Simulation summary

compound	space group	system	functional	remark	result
LiF	Fm-3m	neutral Li vacancy, 32-atom cell	PBE	-	M_tot per cell 1 μB; maximum site-projected spin moment 0.080 μB
GeC	P3m1	neutral Ge vacancy (site 4 of 5), 30-atom cell	LDA	doubtful	M_tot per cell 0.003 μB
Sn₂Na₆S₇	#15	Al-for-Sn substitution, on 1 of 4 sublattice sites	PBE	-	M_tot per cell 0.991 μB; maximum site-projected spin moment 0.255 μB
vacancy-ordered double perovskite TiRb₂Cl₆	-	Sb-for-Ti substitution, on 1 of 4 sublattice sites	WC	-	M_tot per cell 1 μB; maximum site-projected spin moment 0.181 μB
wurtzite ZnS	P63mc	neutral Zn vacancy, under -0.5% of biaxial strain in the (0001) plane, 36-atom cell	RPBE	doubtful: the moment doesn't fit the electron count, so bands are partly filled on this k-mesh	M_tot per cell 1.25 μB; maximum site-projected spin moment 0.245 μB
ScNaO₂	#166	Zn-for-Na substitution, biaxial ε∥ = +4.5% on (0001), doping level 1/7	PBEsol	-	M_tot per cell 0.925 μB; maximum site-projected spin moment 0.300 μB
Co₄NbTa	#216	Hf-for-Ta substitution, on 1 of 4 sublattice sites	PBEsol	doubtful	M_tot per cell 4.168 μB
layered MnLi₂O₃	#12	N-for-O substitution (site 2 of 2), on 1 of 18 sublattice sites	r2SCAN+rVV10	-	M_tot per cell 1 μB; maximum site-projected spin moment 2.479 μB